First-principles data

| Crystal | Symmetry | Theory | Result |
|---|---|---|---|
| Sr2PdSb2 | C2/m | r²SCAN+rVV10 | nearest-neighbour bond length d(Pd–Sb) 2.67 Å; nearest-neighbour bond length d(Sr–Sb) 3.21 Å |
| Sr2LaBiO6 | C2/m | DFT-r2SCAN | nearest-neighbour bond length d(Bi–O) 2.10 Å; nearest-neighbour bond length d(La–O) 2.36 Å; nearest-neighbour bond length d(Sr–O) 2.52 Å |